r2SCAN+rVV10 predicts that In/La co-doped rocksalt AlN with 4.17% In and 4.17% La on the cation sites (zero pressure, one Al44In2La2N48 SQS) has a mean atomic charge of Al from Bader analysis of 2.53 e, a mean atomic charge of La from Bader analysis of 1.77 e, a mean atomic charge of In from Bader analysis of 1.72 e and a mean atomic charge of N from Bader analysis of -2.46 e.